Simulation summary

crystal  theory  remark  result
melt-quenched amorphous Co₃₀Fe₂₈B₂₇Nb₁₅  DFT (r2SCAN)  a learned potential made the glass  density 7.837 g/cm³; mean coordination 11.9; mean bond length 2.463 Å; formation energy -0.0762 eV/atom
melt-quenched amorphous Fe₆₁B₂₄Si₁₅  DFT (r2SCAN)  a learned potential made the glass  density 6.658 g/cm³; mean coordination 11.7; mean bond length 2.428 Å; formation energy -0.0490 eV/atom
glassy Y₂O₃–Al₂O₃–ZrO₂ (36.5 mol% Y₂O₃, 22.2 mol% Al₂O₃, 41.3 mol% ZrO₂)  r²SCAN with HSE06's shift  a learned potential made the glass  computed Tauc gap 5.39 eV; refractive index at 633 nm 1.977
glassy Te₇₆Se₁₉Ge₅  r²SCAN+rVV10  a learned potential made the glass  density 5.443 g/cm³; Young's modulus 18.6 GPa; mean coordination 2.32; mean bond length 2.732 Å; formation energy 0.0836 eV/atom
glassy Si₀.₇₉Ba₀.₁₁Mg₀.₁O₀.₆₅N₀.₇₆  r²SCAN with HSE06's shift  a learned potential made the glass  computed Tauc gap 5.00 eV; refractive index at 633 nm 1.812
glassy In₂O₃–Al₂O₃–WO₃ (60 mol% In₂O₃, 30.5 mol% Al₂O₃, 9.5 mol% WO₃)  DFT (r2SCAN)  a learned potential made the glass  static dielectric constant 14.7
melt-quenched amorphous Zr₇₇Al₁₆Fe₇  DFT (r2SCAN)  a learned potential made the glass  density 6.123 g/cm³; mean coordination 12.3; mean bond length 3.112 Å; formation energy -0.0519 eV/atom
glassy Al₂O₃–SiO₂ (48.1 mol% Al₂O₃, 51.9 mol% SiO₂)  DFT (r2SCAN)  a learned potential made the glass  static dielectric constant 6.87
glassy Sb₄₈Te₂₇Se₁₅As₁₀  r²SCAN with HSE06's shift  a learned potential made the glass  refractive index at 1550 nm 4.956
glassy ZnO-Ga₂O₃-In₂O₃ (molar ratio 76.5:16:7.4)  r²SCAN with HSE06's shift  a learned potential made the glass  refractive index at 633 nm 2.024
glassy Te₃₆Ge₃₂Se₃₂  r²SCAN with HSE06's shift  a learned potential made the glass  refractive index at 1550 nm 3.403
glassy Zr₀.₈Si₀.₂O₁.₆₃N₀.₂₄  r²SCAN with HSE06's shift  a learned potential made the glass  computed Tauc gap 4.16 eV; refractive index at 633 nm 2.168
glassy SiO₂–B₂O₃–Y₂O₃ (70.1 mol% SiO₂, 22.7 mol% B₂O₃, 7.1 mol% Y₂O₃)  r²SCAN with HSE06's shift  a learned potential made the glass  computed Tauc gap 6.74 eV; refractive index at 633 nm 1.527
glassy ZnO–GeO₂–SnO₂ (60 mol% ZnO, 20 mol% GeO₂, 20 mol% SnO₂)  r²SCAN with HSE06's shift  a learned potential made the glass  refractive index at 633 nm 1.972
glassy Al₂O₃–SiO₂ (37.9 mol% Al₂O₃, 62.1 mol% SiO₂)  r²SCAN+rVV10  a learned potential made the glass  density 2.649 g/cm³; Young's modulus 97.6 GPa; mean coordination of the cations 4.19; mean bond length 1.716 Å; formation energy -3.05 eV/atom
melt-quenched amorphous Fe₇₁Hf₁₄Co₉Si₆  DFT (r2SCAN)  a learned potential made the glass  density 9.077 g/cm³; mean coordination 12.6; mean bond length 2.659 Å; formation energy -0.0212 eV/atom
glassy Si₀.₇₂Y₀.₂₈O₀.₇₁N₀.₇₇  DFT (r2SCAN)  a learned potential made the glass  static dielectric constant 11.3
glassy In₂O₃-Ga₂O₃-SnO₂ (molar ratio 43.2:26.3:30.5)  DFT (r2SCAN)  a learned potential made the glass  static dielectric constant 16.7
amorphous In56Sn38Ga6 oxide  DFT (r2SCAN)  a learned potential made the glass  static dielectric constant 15.3
glassy In₂O₃-WO₃ (27.6 mol% WO₃, balance In₂O₃)  DFT (r2SCAN)  a learned potential made the glass  static dielectric constant 18.4
glassy Se₄₀.₉Te₃₂.₁Sb₂₁As₆  r²SCAN+D3  a learned potential made the glass  computed gap without tail states 1.05 eV
amorphous Si58La28Y14 oxide  a learned potential  -  density 3.953 g/cm³; number density 69.03 atoms/nm³; mean coordination of the cations 5.256
glassy SiO₂–Al₂O₃–ZrO₂ (59.5 mol% SiO₂, 19 mol% Al₂O₃, 21.4 mol% ZrO₂)  r²SCAN with HSE06's shift  a learned potential made the glass  computed Tauc gap 5.74 eV; refractive index at 633 nm 1.664
amorphous In62Hf30Sn8 oxide  r²SCAN with HSE06's shift  a learned potential made the glass  refractive index at 633 nm 2.072